Task: estimate the transition-state theory on r2SCAN+rVV10 result for the reaction Hf(NEtMe)4 → HfC12H32N4(H)* (in which the surface's O-H bond parts, with what it took from the surface in brackets; Hf(NEtMe)4 = tetrakis(ethylmethylamido)hafnium) at a full inhibitor layer of aniline (bound by aniline + OH* → C6H6N* + H2O; 4.2 per nm²), less one molecule per cell, on amorphous HfO2 with 6.7 OH per nm² (1.19 nm² cell, gas at 10 Pa) (remark: not checked against measurements; crowded by its periodic images; one patch of a glass that a learned potential made; the product can fall back, so it assumes a further step that takes 1 s; with estimated vibrations).
Answer: log10 of the net turnover frequency in s⁻¹ at 150 °C, neglecting competing reactions -5.0, log10 of the net turnover frequency in s⁻¹ at 250 °C, neglecting competing reactions -7.5 and log10 of the net turnover frequency in s⁻¹ at 350 °C, neglecting competing reactions -9.3

Task: estimate the transition-state theory on rev-vdW-DF2//r2SCAN+rVV10 result for the reaction MoO2(acac)2 → MoO(acac)2* + O* (MoO2(acac)2 = bis(acetylacetonato)dioxomolybdenum) at a full inhibitor layer of acetic acid (bound by AcOH → C2H3O2* + ½ H2; 7.4 per nm²) on clean W(110) surface (A = 1.48 nm², P = 10 Pa) (remark: not checked against measurements; from a constrained structure, not a true saddle; the final products' energy is unknown; the inhibitors move aside, over an unknown barrier; with estimated vibrations).
Answer: log10 of the net turnover frequency in s⁻¹ at 150 °C, neglecting competing reactions -54.6, log10 of the net turnover frequency in s⁻¹ at 250 °C, neglecting competing reactions -45.3 and log10 of the net turnover frequency in s⁻¹ at 350 °C, neglecting competing reactions -38.9

Task: estimate the transition-state theory on r2SCAN+rVV10 result for the reaction Ru(acac)3 → C15H20O6Ru* + H* (by C-H scission; Ru(acac)3 = tris(acetylacetonato)ruthenium) at a full inhibitor layer of bis(dimethylamino)dimethylsilane (bound by SiMe2(NMe2)2 → SiC6H17N2* + ½ H2; 1.9 per nm²) on bare Ru(0001) (1.57 nm² cell, gas at 10 Pa) (remark: not checked against measurements; assumes that the H is carried off; with estimated vibrations).
Answer: log10 of the net turnover frequency in s⁻¹ at 150 °C, neglecting competing reactions -1.3, log10 of the net turnover frequency in s⁻¹ at 250 °C, neglecting competing reactions -2.3 and log10 of the net turnover frequency in s⁻¹ at 350 °C, neglecting competing reactions -3.0

Q: What does transition-state theory on r2SCAN+rVV10 give for the reaction [C4H4N]* + MoO2Cl2 → Cl* + [C4H4N]MoO2Cl* at a full inhibitor layer of pyrrole (bound by pyrrole → C4H4N* + ½ H2; 3.9 per nm²), less one molecule per cell, on pristine TiN(100) (A = 1.78 nm², P = 10 Pa) (remark: not checked against measurements; from a constrained structure, not a true saddle; in the adsorbed product the ligand only bridges to the surface; no saddle was found; the product can fall back, so it assumes a further step that takes 1 s; with estimated vibrations)?
A: The log10 of the net turnover frequency in s⁻¹ at 250 °C, neglecting competing reactions is 0.5, the log10 of the net turnover frequency in s⁻¹ at 400 °C, neglecting competing reactions is 0.4 and the log10 of the net turnover frequency in s⁻¹ at 550 °C, neglecting competing reactions is 0.3.

Task: estimate the transition-state theory on optB88-vdW//r2SCAN+rVV10 result for the reaction [C6H6N]* + HfCp(OMe)3 → OMe* + [C6H6N]Hf(C5H5)(OMe)2 (HfCp(OMe)3 = (cyclopentadienyl)trimethoxohafnium) at a full inhibitor layer of aniline (bound by aniline → C6H6N* + ½ H2; 5.4 per nm²) on clean Cu(111) surface (A = 1.48 nm², P = 10 Pa) (remark: not checked against measurements; a surface atom is drawn up, over an unknown barrier; no saddle was found; the products lie above the transition state; with estimated vibrations).
Answer: log10 of the net turnover frequency in s⁻¹ at 150 °C, neglecting competing reactions -16.4, log10 of the net turnover frequency in s⁻¹ at 250 °C, neglecting competing reactions -12.6 and log10 of the net turnover frequency in s⁻¹ at 350 °C, neglecting competing reactions -10.1

Q: What does transition-state theory on HSE06-D3(BJ)//r2SCAN+rVV10 give for the reaction O-[C3H9Si]* + TiBr4 → O-TiBr3* + [C3H9Si]Br at a full inhibitor layer of (dimethylamino)trimethylsilane (bound by SiMe3(NMe2) + H* → SiC3H9* + C2H7N; 2.8 per nm²) on amorphous SiO2 with 4.1 OH per nm² (1.45 nm² cell, gas at 10 Pa) (remark: not checked against measurements; one patch of a glass that a learned potential made; the slab has a lower form; with estimated vibrations)?
A: The log10 of the net turnover frequency in s⁻¹ at 250 °C, neglecting competing reactions is -14.4, the log10 of the net turnover frequency in s⁻¹ at 400 °C, neglecting competing reactions is -11.4 and the log10 of the net turnover frequency in s⁻¹ at 550 °C, neglecting competing reactions is -9.5.